| crystal | space group | system | theory | remark | result |
|---|---|---|---|---|---|
| ordered TiGe0.25Si0.75 | P21/m, #11 | (100) surface plane, Ti2Si2-terminated, with GeSi beneath | r²SCAN | - | surface energy 1.85 J/m² |
| Sr4NiO6 | R-3c, #167 | (01-12) surface plane, terminated by half a layer of Sr, with O beneath, from the bulk band edges | HSE06 | - | electron affinity 0.13 eV |
| BaRu4Sb12 | Im-3 | (110) surface, ending in 2 Sb over Ru2Sb2 | r²SCAN | - | electron work function 4.73 eV |
| AgCuZnSnS4 | I-42m, #121 | disordered solid solution | r²SCAN | - | average silver–sulfur nearest-neighbour (NN) separation 2.52 Å; average copper–sulfur nearest-neighbour (NN) separation 2.31 Å |
| VSb2O5 | Pnma, #62 | (011) surface plane, O-terminated, with Sb, O and VO beneath | r²SCAN+U | - | on-site magnetic moment μ of the outermost V atoms 0.69 μ_B |
| Tb2FeGa8 | P4/mmm, #123 | (101) surface plane, terminated by half a layer of Ga, with Ga and Tb beneath | r²SCAN | - | surface energy 1.21 J/m² |
| Ti2Cu3 | P4/nmm, #129 | - | r²SCAN | - | net spin moment 0.00 Bohr magnetons per atom |
| diamond-cubic Ge | - | C_i diffusion, neutral charge state, unpaired electrons: 2 | r²SCAN | - | three-dimensional diffusion barrier 0.54 eV |
| LiGaSi2O6 | C2/c, #15 | nitrogen on the oxygen site (NO), Wyckoff site 8f, x = 0.11, y = 0.42, z = 0.14 | DD-RSH-CAM | The perfect crystal gains by a distortion that a defect or a carrier set off in another calculation, so it is probably unstable at 0 K, and these numbers are for the undistorted form | E(1+/0) - E_VBM 2.48 eV; E_CBM - E(1+/0) 6.33 eV; E(0/1-) - E_VBM 4.05 eV; E_CBM - E(0/1-) 4.77 eV |
| Ir3Ge7 | Im-3m, #229 | (100) surface plane, terminated by Ir (out of IrGe4), with half a layer of Ge, 4 Ge (out of IrGe4) and Ir4Ge4 beneath | r²SCAN | - | perpendicular relaxation of the outermost iridium atoms away from the slab's central plane -0.45 Å |
| clinoenstatite (MgSiO3) | - | nickel on the magnesium site (NiMg), 4e (0.25, 0.65, 0.47) | r²SCAN with HSE06 band edges | further charges may be stable | spectral width of the emission at T = 300 K (e⁻ capture, initial q = +1) 0.78 eV |
| Hf2N2S | Immm, #71 | antisite nitrogen on the sulfur sublattice (NS) | r²SCAN with HSE06 band edges | - | zero-phonon line for electron capture in charge state 0 2.84 eV; relaxation energy for electron capture in charge state 0 0.71 eV; ⟨ħω⟩ (e⁻ capture, initial q = 0) 37 meV; lower limit on the Huang–Rhys factor for electron capture by a center of charge 0 19.1; classical electron capture barrier for charge state 0 1.60 eV; photoluminescence peak energy for radiative recombination of a conduction-band electron with the defect in charge state 0 2.13 eV |
| Sr6ZrO8 | Fm-3m | F on O's site, site 24e at 0.21 0 0 | r²SCAN with HSE06 band edges | further charges may be stable | unpaired-electron count n_unp at a net charge of +1 0.00; unpaired-electron count n_unp at a net charge of 0 1 |
| ordered MgTe0.75S0.25 | Pmn21, #31 | sulfur interstitial (S_i) | HSE06 | - | E(1+/0) - E_VBM 0.57 eV; E_CBM - E(1+/0) 2.76 eV; E(0/2-) - E_VBM 2.14 eV; E_CBM - E(0/2-) 1.20 eV |
| β-HfMo2O8 | C2/c, #15 | hydrogen interstitial defect (H_i) | r²SCAN with HSE06 band edges | - | ZPL energy for hole capture by the 0 charge state 3.29 eV; Franck–Condon relaxation energy on hole trapping by the 0 charge state 0.89 eV; luminescence peak if a centre of charge 0 captures a hole radiatively 2.40 eV; luminescence band width at 300 K for capture of a hole by the defect with charge 0 0.64 eV |
| Sr3P14 | P21/c | O on P's site, site 4e at 0.25 0.0 0.68, in the growth that favours it most | r²SCAN with HSE06 band edges | - | E_form (EF at midgap) 2.40 eV |